| compound | symmetry | theory | states at the Fermi level [per eV per atom] |
|---|---|---|---|
| NbIr$_{2}$Te$_{6}$ | C2/m, no. 12 | r²SCAN+rVV10 | 0.46 |
| Sr2LaPd | Cmcm | DFT (r2SCAN) | 0.79 |
| Sc$_{10}$Ge$_{6}$C | P-31m, no. 162 | DFT (r2SCAN) | 0.52 |
| ScHf$_{3}$ | P6$_{3}$/mmc, no. 194 | DFT (r2SCAN) | 0.62 |
| CaIn | Cmmm, no. 65 | DFT (r2SCAN) | 0.39 |
| Ho3In5 | Cmcm | DFT (r2SCAN) | 0.45 |
| La$_{4}$AuTeSe$_{2}$ | P2/m, no. 10 | r²SCAN+rVV10 | 0.76 |
| Sr$_{2}$NiAuN | P4/mmm, no. 123 | DFT (r2SCAN) | 0.46 |